Calculated properties

TaMnRu2 (Fm-3m) by r2SCAN -> formation energy -0.4 eV/atom
Li12Al13O26 (P-1) by r2SCAN -> formation energy -2.9 eV/atom
LaBi2CuO4Br2 (I-4m2) by HSE06 -> formation energy -1.7 eV/atom
Ca2ErTaO6 (P2_1/c) by r2SCAN -> formation energy -3.5 eV/atom
Co2NiPt4Cu2 (P-3m1) by r2SCAN -> formation energy 0.0 eV/atom
Au5Bi2Sb4 (C2/c) by r2SCAN+D4 -> formation energy 0.0 eV/atom
Zn2Sn3Sb2O13 (P-1) by r2SCAN -> formation energy -1.7 eV/atom
Li4BaCa2Si2N6 (C2/m) by r2SCAN -> formation energy -1.0 eV/atom
La2YThN4 (P2/c) by r2SCAN -> formation energy -1.7 eV/atom
Sn6As4OS (P1) by r2SCAN -> formation energy -0.2 eV/atom
Li2Zr3N4 (R3m) by r2SCAN -> formation energy -1.6 eV/atom
TlLaO3 (P6_3cm) by r2SCAN -> formation energy -2.3 eV/atom
TlRhGeS4 (R-3) by r2SCAN -> formation energy -0.5 eV/atom
MgAgIn (F-43m) by r2SCAN -> formation energy -0.1 eV/atom
CoFeV5N7 (P3m1) by r2SCAN -> formation energy -0.9 eV/atom
GeTa2Te4 (P2_1/c) by r2SCAN+rVV10 -> formation energy -0.4 eV/atom
CaY6Mn5O18 (P2_1) by r2SCAN+U -> formation energy -3.1 eV/atom
Li6Co7 (P6/m) by r2SCAN -> formation energy 0.2 eV/atom
InTi8Sn7F48 (P4/mmm) by r2SCAN -> formation energy -3.2 eV/atom
Co3IrPd4 (P4mm) by r2SCAN -> formation energy 0.0 eV/atom
dysprosium oxychloride (DyOCl) (R-3m) by r2SCAN -> formation energy -3.5 eV/atom; vs experiment: DyOCl (P4/nmm): formation enthalpy -978 kJ/mol (298 K)
BaPtSb (P213) by r2SCAN -> formation energy -1.1 eV/atom
CoCuAl2 (P4/mmm) by r2SCAN -> formation energy -0.4 eV/atom
Cs2SrSnO4 (I-4) by HSE06 -> formation energy -1.8 eV/atom